Computed values

CaAl2ZrO6 [#123] was studied in LDA (remark: doubtful: it includes the strain energy of another functional's geometry), where its ΔEf equals -3.35 eV/atom.
MnHg3 [#123] was studied in LAK (remark: doubtful: it includes the strain energy of another functional's geometry), where its ΔEf equals 0.49 eV/atom.
Within PBE, Tb4Mn5Co3 [#194] is found to have a ΔEf of 0.00 eV/atom.
SnGe2SiO8 [C2] was studied in SevenNet-0 (machine-learned potential), where its ΔEf equals -1.88 eV/atom.